Computed values

| formula | system | functional | remark | solution energy relative to hexagonal La2O3, H2O and monoclinic HfO2 [eV per La] |
|---|---|---|---|---|
| freestanding (001)-oriented HfO2 thin film 6 cation layers thick, cut from the ferroelectric orthorhombic Pca2_1 phase | polar axis c, 1×2 cell, with 2 × (OH⁻ added on the positive face and H⁺ added on the negative face), doped with 1 La for Hf and 1 interstitial H per 52 Å² cell, dopants in the outermost cation layer at the polarization's positive face | one-shot HSE06 on r2SCAN+rVV10 orbitals and geometries | not checked against measurements; includes a lasting rearrangement of the host | -1.787 |